With DFT-LDA, we obtain for Mg-doped polar orthorhombic Hf$_{0.75}$Zr$_{0.25}$O$_{2}$ (Pca2₁) with Mg on 6.25% of cation sites and charge-compensating vacancies on 3.12% of O sites (no applied stress, one quasirandom Hf$_{23}$Zr$_{7}$Mg$_{2}$O$_{62}$ supercell, lowest-energy route found for polarity inversion of 32 f.u., path unconstrained) (remark: not checked against measurements) a barrier height for polarization switching of 27.7 meV per formula unit.
With LAK on r²SCAN geometries, we obtain for an O atom (bonded to 2 In and 1 Ga; 3.57 Å from the defect) at interstitial H (charge +1; as a hydroxyl; nearest metals Ga at 2.4 Å, Zn at 2.7 Å, In at 2.7 Å, Ga at 2.8 Å and In at 3.2 Å) in amorphous In-Ga-Zn-O (In:Ga:Zn = 3:2:1) (remark: such values missed their lab check; a learned potential made the glass) a ¹⁷O QCC (C_Q) of 5.10 MHz.
Calculations on a vacancy of S next to a vacancy of Zn in zinc-blende ZnS in F-43m (charge 0, atom: S with 3 Zn at 2.25 to 2.27 Å, 2.2 Å from the defect) with r²SCAN ΔSCF (remark: such values missed their lab check, which had only other elements) yield a S 2p XPS chemical shift relative to the defect-free host of -0.92 eV, an initial-state contribution to the S 2p core-level shift relative to the perfect crystal of -0.97 eV and a final-state relaxation contribution to the S 2p BE shift from the perfect-lattice value of 0.05 eV.
Calculations on the reaction LaI* + Cl* + HI(g) → LaI2* + HCl(g) at a top La atom (originally bonded to 8 Cl) on (10$\bar{1}$0) LaCl$_{3}$ (surface area of 1.96 nm² per cell) with rev-vdW-DF2//r²SCAN+rVV10 (remark: not checked against measurements) yield a reaction energy of the ligand's uptake of 0.00 eV.